Calculated properties

## tetragonal AgCd<sub>2</sub>GaTe<sub>4</sub> (I-42m, #121)
HSE06 results
calculated direct gap E<sub>g</sub>,dir: 1.397 eV

## Ba3HfTi2O9 (Amm2)
r2SCAN results
cell volume per atom: 13.6 Å³ per atom

## Ni5Cu3 (Cmmm)
LDA results
net magnetization: 0.19 μB/atom

## tetragonal Sc<sub>4</sub>Li<sub>3</sub>Zn (P4/mmm, #123)
MACE-MPA-0 (machine-learned potential) results
cell volume per atom: 20.5 Å³ per atom

## Ti4TaC5 (I4/m), at 15 GPa
PET-OMAD-S (machine-learned potential) results
cell volume per atom: 9.6 Å³ per atom

## rhombohedral In<sub>4</sub>BPSb<sub>4</sub> (R3m, #160)
r2SCAN-L results
remark: doubtful: it includes the strain energy of another functional's geometry
formation energy per atom: 0.19 eV atom⁻¹

## LiFe3C (Pm-3m)
r2SCAN results
remark: doubtful
lowest zone-center optical phonon frequency (negative if imaginary): 112.3 cm⁻¹

## rhombohedral YOI (R-3m, #166), ε<sub>biax</sub> = -1.2% in the (0001) plane
r2SCAN+D3(BJ) results
lattice parameter a: 3.857 angstrom
lattice constant c: 32.20 angstrom
ρ: 5.567 g/cc
nearest-neighbor distance averaged over all atoms: 2.551 angstrom
shortest I nearest-neighbour distance: 3.120 angstrom
largest I–ligand distance in the first coordination shell: 3.120 angstrom

## LaRu2Si (Cmcm), at 8 GPa
PBEsol results
near-Fermi-level density of states (DOS, window half-width ≈ 0.2 eV): 0.627 states/eV per atom

## CoPd4Zn (P4/mmm)
r2SCAN results
remark: doubtful: the cell isn't fully relaxed
cell volume per atom: 14.0 Å³ per atom

## trigonal Mg<sub>2</sub>CdS<sub>2</sub>Te (P3m1, #156)
r2SCAN results
ρ: 4.608 g/cc
nearest-neighbor distance averaged over all atoms: 2.712 angstrom
lattice parameter a: 3.906 angstrom
lattice constant c: 9.619 angstrom
average distance from the Cd site to its 6 nearest neighbors: 2.857 angstrom

## orthorhombic Fe<sub>2</sub>CoNi<sub>4</sub> (Imm2, #44)
EAM (force field) results
cell volume per atom: 11.1 Å³ per atom